Computed values

lautite (CuAsS) / the study of doping limits (r²SCAN, against HSE06's band edges) / p-type dopability limit above the valence band edge -1.31 eV / E_CBM − E_pin for n-type doping -0.16 eV / min(n-type doping limit below CBM, p-type doping limit above VBM) -1.31 eV
IrSnSe (No. 61) / the study of doping limits (r²SCAN, against HSE06's band edges) / p-type dopability limit above the valence band edge -0.14 eV / E_CBM − E_pin for n-type doping -0.27 eV / min(n-type doping limit below CBM, p-type doping limit above VBM) -0.27 eV